compound	symmetry	functional	net spin moment [μB per atom]
Re3B	Pnma	r²SCAN	0.00
cubic SCl5F	P-43m	r2SCAN+D4	0.00
hexagonal UAuSi	P-6m2	PBE	0.00
CaO2	Pnnm	r²SCAN	0.00
monoclinic KTiNbO5	P21/m	r²SCAN	0.00
monoclinic NaGdTiGeO6	P21	r2SCAN+U	0.00
trigonal MgZn2N2	P-3m1	HSE06	0.00
HfPtSn	F-43m	PBE	0.00